Simulation summary

Task: estimate the rev-vdW-DF2 result for the band of the twist of CH2 bonded to two C (mixed with the twist of CH2 bonded to C and Si; one mode per cell) at the reacting site before the step O-H* + O-Si(nPr)Cl2* → (O)2Si(nPr)Cl* + HCl (earlier: Si(nPr)Cl3 binds at O-H and loses Cl as HCl) on amorphous SiO2 with a surface OH density of 4.1 nm⁻² (cell area 1.5 nm²) (remark: not checked against measurements; one small patch, and a learned potential made the glass).
Answer: infrared band strength per cell for out-of-plane polarisation 0.4 km/mol

Task: estimate the r2SCAN+rVV10//rev-vdW-DF2 result for CH3* on Rh(211) at an acac precoverage of 1.7 nm⁻² (1.78 nm² cell, acac: acetylacetonate) (remark: the same calculation in rev-vdW-DF2 missed its lab check on clean surfaces; the slab's lower magnetic state isn't used).
Answer: adsorption energy E_ads (negative = bound) -2.39 eV

Task: estimate the hybrid DFT (HSE06) result for a bromine-on-phosphorus substitution (Br(P)) in B3 aluminum phosphide (remark: a further charge may be stable).
Answer: maximum stable charge state 2 e and lowest value of q among the stable charge states 0.00 e

Task: estimate the DD-PBE0 on HSE06 geometries result for Ga on Si's site next to interstitial Cr in diamond cubic Si in Fd-3m (charge +1, spin 2, about Cs symmetry, nucleus: Si with 4 Si at 2.33 to 2.41 Å and 1 Cr at 2.54 Å, 2.54 Å from the atom with the most spin).
Answer: net spin within the atom's Voronoi cell 0.069 electrons

Task: estimate the DFT (r2SCAN) result for a Ga atom (bonded to 4 O; to 5 O without the defect; 2.28 Å from the defect) at an O vacancy (charge +2; the missing O was bonded to 2 Ga and 1 Zn; nearest metals Ga at 2.3 Å, Zn at 2.3 Å, Ga at 2.4 Å, Ga at 3.1 Å and Ga at 3.4 Å) in amorphous Ga-Zn mixed oxide with a molar Ga-to-Zn ratio of 2:1 (remark: such values missed their lab check; a learned potential made the glass).
Answer: C_Q(⁷¹Ga) -19.7 MHz and quadrupolar asymmetry 0.75

Q: What does optB88-vdW on rev-vdW-DF2 geometries give for an ordered monolayer of the amine C8H19N (R-NH2 → RNH2*, R = octyl) on clean MgO(100) (remark: not checked against measurements; a small difference, which magnifies errors)?
A: The energy change per molecule added on taking the packing density from 3.25 to 3.79 per nm² (negative if energy is released) is -1.6 eV and the energy change per molecule added on taking the packing density from 3.79 to 4.55 per nm² (negative if energy is released) is -1.8 eV.

Task: estimate the CCSD(T)//ωB97X-D3(BJ) result for the reaction OsO3F2(g) + e⁻ → OsO3F⁺(g) + F⁻(g) + e⁻ (remark: not checked against measurements; some of this molecule's thresholds have a large triples correction).
Answer: 0 K thermochemical limit for the reaction 9.21 eV

Task: estimate the r2SCAN+rVV10 on rescaled r2SCAN geometries result for O migration by the interstitial mechanism in CoSi2 in Fm-3m (remark: not checked against measurements; one hop wasn't confirmed by a DFT saddle, so a barrier may be higher).
Answer: 3D migration energy barrier E_m without zero-point correction 1.18 eV and 3D diffusion barrier with r2SCAN zero-point correction 1.18 eV

Q: What does DFT (r2SCAN) give for C in place of Si at the coincident-lattice interface between the Si-terminated (111) face of NiSi2 and the N-terminated (111) face of TiN (one solute atom per 0.88 nm², with TiN strained -2.8% and -2.8% to fit a 7:12 surface-cell match at 10.9° rotation) (remark: this method missed its lab check; an idealized interface, with no sites tried inside the TiN; the fracture surfaces are metastable; the conductor would break within itself first)?
A: The Rice-Wang change in cleavage work per impurity atom (negative when embrittling), impurity left on the NiSi2 side of the cleaved interface is -1.20 eV and the change in work of separation per unit area, solute on the NiSi2 fracture surface is -0.22 J/m².

Q: What does r2SCAN on HSE06 geometries give for a manganese-on-silicon substitution (Mn(Si)) in sinoite (disilicon dinitride oxide) (charge -2, spin 5/2, about C1 symmetry, nucleus: Si with 1 O at 1.64 Å and 3 N at 1.64 to 1.75 Å, 3.21 Å from the atom with the most spin)?
A: The net spin within the atom's Voronoi cell is 0.014 electrons.

Task: estimate the RPBE result for isolated Au_ad on Al(111) (biaxial tension, ε = 3%) (remark: not checked against measurements).
Answer: lowest-barrier direction's hop activation energy 0.110 eV and exchange diffusion barrier with a surface atom 0.343 eV

Q: What does r2SCAN-D4//ωB97X-D3(BJ) give for the product-complex minimum on the gas-phase potential energy surface for the protolysis InCl2F + HCl → InCl3 + HF (calculated as a singlet) (remark: not checked against measurements)?
A: The H(298 K) − ΣH(free reactants, 298 K) is -94.8 kJ mol⁻¹.

Q: What does ωB97M-V/SMD//B3LYP-D4 with no outer waters give for the aqueous conversion of [Hf(C2H2O3)(H2O)6]²⁺ (dodecahedral, singlet, ligand bound by 1 alcohol O and 1 carboxyl O) to [Hf(C2H3O3)(OH)(H2O)5]²⁺ (dodecahedral, singlet, ligand bound by 1 alcohol OH and 1 carboxyl O, protonated at coordinated alcohol O) (balanced by liquid water; ligand, in any protonation state: glycolate) (remark: not checked against measurements)?
A: The standard Gibbs free energy change at 25 °C is 3.3 kJ mol⁻¹.

Task: estimate the HISS + transition-state theory with r2SCAN prefactors result for oxygen vacancy in amorphous In–Ga–O (In:Ga = 1:5) (180-atom supercell, sample 3) (remark: a learned potential made the glass; not checked against measurements; corrected for the glass's own relaxation).
Answer: log10 of the defect diffusion coefficient in cm²/s for charge state +2 at 100 °C -26.7, log10 of the defect diffusion coefficient in cm²/s for charge state +2 at 200 °C -21.2, log10 of the defect diffusion coefficient in cm²/s for charge state +2 at 300 °C -17.6 and log10 of the defect diffusion coefficient in cm²/s for charge state +2 at 400 °C -15.2

Task: estimate the PW6B95-D3(BJ)//ωB97X-D3(BJ) result for the entrance-channel complex of the gas-phase MoH3Cl + SiH4 → MoH4 + SiH3Cl exchange reaction (triplet multiplicity) (remark: not checked against measurements).
Answer: H(298 K) − ΣH(free reactants, 298 K) -62.1 kJ mol⁻¹

Q: What does LAK on r2SCAN geometries give for a Zn atom (bonded to 4 O; 3.99 Å from the defect) at interstitial H (charge -1; as a hydroxyl; nearest metals Zn at 2.4 Å, Zn at 2.5 Å, Zn at 2.6 Å, Zn at 2.8 Å and In at 3.3 Å) in amorphous In-Zn mixed oxide with a molar In-to-Zn ratio of 1:1 (remark: such values missed their lab check; a learned potential made the glass; it may ionize in a larger cell; metals trap two of the electrons, and in HSE06 such forms are almost never as stable as charge +1)?
A: The ⁶⁷Zn NMR quadrupolar coupling parameter C_Q is 36.9 MHz.